Calculated properties

When B2 ZrCo is calculated with DFT-r2SCAN, the maximum magnetic moment on an individual atom is 1.50 μ_B, the μ_0M is 0.35 T, the absolute value of the spin polarization at E_F is 56 % and the magnetic energy difference ΔE = E_other − E_FM (lowest-energy other order) is 17 meV per magnetic atom.
We ran r²SCAN, of the electrons alone on Cs3(OH)3·2H2O [Amm2, orthorhombic] and found that its optical index n is 1.610 and its Δn is 0.041.
We ran DFT-HSE06 on BaAg2SiO4 [I-42m, tetragonal] and found that its calculated band gap E_g is 2.1 eV.
We ran BEEF-vdW on KFeO2 [Ima2, orthorhombic] and found that its density is 3.17 g/cm³.
When LiEuAs [P-6m2, hexagonal] is calculated with r²SCAN+rVV10, the formation energy from the elements is -1.2 eV per atom.
When VIrSi [Pnma, orthorhombic] is calculated with DFT-r2SCAN, the maximum magnetic moment on an individual atom is 1.80 μ_B, the μ_0M is 0.00 T, the absolute value of the spin polarization at E_F is 0.0 % and the magnetic energy difference ΔE = E_other − E_FM (lowest-energy other order) is -110.4 meV per magnetic atom.
When BaAgP7 [P21, monoclinic] is calculated with DFT-r2SCAN, the density is 3.32 g/cm³, the energy above the convex hull of competing phases is 51 meV atom⁻¹ and the crystal binding energy relative to isolated atoms is 3.54 eV per atom.
When Fe2InCrS6 [C2/c, monoclinic] is calculated with DFT-r2SCAN, the density is 3.94 g/cm³, the energy above the convex hull of competing phases is 102 meV atom⁻¹ and the crystal binding energy relative to isolated atoms is 3.92 eV per atom.